Calculated properties

Q: What does r2SCAN+rVV10, against HSE06's band edges give for substitutional nickel on the magnesium site in B8 magnesium telluride?
A: The acceptor transition level relative to the valence band maximum is 1.32 eV and the deepest defect level measured from the nearest band edge is 0.19 eV.